Within r2SCAN+rVV10, the reaction N-H* + Ti(NMe2)4 → N-Ti(NMe2)3* + HNMe2 (first ligand exchange) on GaN(10-10) with NH<sub>2</sub> and H coadsorbed on all surface Ga and N sites, respectively (one per site) (calculated in a cell of 0.99 square nanometers) is found to have a ZPE contribution to E<sub>a</sub> (from the adsorbed state) of -0.11 eV, a zero-point vibrational energy (ZPVE) correction to the transition state energy with respect to the isolated reactants of -0.09 eV, a zero-point correction to the adsorption energy of the unreacted molecule of 0.02 eV and a zero-point energy correction to the reaction energy (separated reactants to separated products) of 0.00 eV.
An O atom (neighbours Ga at 1.82 Å (which has 4 O), Ga at 1.85 Å (4 O), Zn at 2.22 Å (5 O)) in a-InGaZnO (In:Ga:Zn = 1:4:1) (quenched sample no. 5, free of defects) was studied in r2SCAN (remark: not checked against measurements; a learned potential made the glass), where its initial-state oxygen 1s core-electron binding energy minus its mean value in the film without defects equals 0.25 eV.
Within rev-vdW-DF2, the dissociation of Ir(acac)3* into Ir(acac)2* and acac* on Ir(111) with 7.4 preadsorbed Si atoms per nm² (1.61 nm² cell, acac: acetylacetonate) (remark: DFT didn't follow the whole path) is found to have a transition-state Ir–O bond length for the bond being broken of 2.03 Å, an imaginary frequency of the transition state (magnitude, rigid slab) of 184 cm^-1, a net QTAIM charge on the adsorbate in the transition state of -1.25 e and a ZPVE correction to the forward barrier height of -0.04 eV.
Mo incorporated on the Ga sublattice (MoGa) in cubic ordered Ga<sub>0.875</sub>Al<sub>0.125</sub>As [F-43m] (chemically ordered alloy, 4a site, 4 As neighbors, mean bond length 2.46 Å) was studied in r2SCAN with HSE06 band edges (remark: a charge may not be stable; such peaks were too low in GaN), where its vertical emission energy for radiative hole capture by the 0 state equals 0.89 eV.
Cd diffusing by the vacancy mechanism in trigonal Nb<sub>2</sub>N [P-31m] (substitutional on the Nb site, paired with a Nb vacancy, chemical potentials limited by the elemental phases or spontaneous vacancy formation, competing compounds neglected) was studied in optB86b-vdW on r2SCAN geometries (remark: the same calculation in r2SCAN missed its lab check; diffusion in real samples may be far faster), where its activation energy for diffusion including vacancy formation in the niobium-rich limit equals 6.07 eV and its activation energy for diffusion including vacancy formation in the nitrogen-rich limit equals 4.49 eV.
The etch step (*O)3Si(SH) + HF(g) + H2O(g) → (*O)3SiF + H2O(g) + H2S(g) (HF replacing SH, with H2O as the proton's relay) on α-cristobalite SiO2(101) with 4.9 single silanols per nm² (1.63 nm² cell) was studied in RPBE//r2SCAN+rVV10 (remark: not checked against measurements), where its energy of co-adsorption of both molecules prior to reaction (exothermic negative) equals -0.77 eV.
Within ωB97M-V/SMD//B3LYP-D4, the aqueous oxidation of the Si-Sn bond of SiH3-SnH3 (a cluster model of SiGeSn) by HO2⁻ (3 further explicit waters, etchant at 1 mol/L, multistep oxidation) (remark: this method missed its lab check) is found to have a gas-phase ΔE<sub>el</sub> part of the activation Gibbs energy at 25 °C of 88.0 kJ mol⁻¹, an implicit solvation contribution to the free energy barrier at 25 °C of -40.4 kJ mol⁻¹, a zero-point vibrational energy (ZPVE) contribution to the Gibbs energy of activation at 25 °C of -8.6 kJ mol⁻¹, a ΔH<sub>therm</sub> contribution to ΔG‡(25 °C) of 2.6 kJ mol⁻¹ and an entropic component of the activation free energy (−TΔS, 25 °C) of -5.9 kJ mol⁻¹.
Within LAK on r2SCAN geometries, a Zn atom (bonded to 4 O at 1.92 to 2.04 Å) in a-InGaZnO (In:Ga:Zn = 3:2:1) (quenched sample no. 7, free of defects) (remark: such values missed their lab check; a learned potential made the glass) is found to have a C_Q(⁶⁷Zn) of 25.3 MHz.